Computed values

* gaseous TiBr4: PBE0-D3(BJ) central Ti to ligand Br bond distance 2.312 Å, q_IAO(Ti) of the central atom 1.04 e, QTAIM charge on the central Ti atom 1.91 e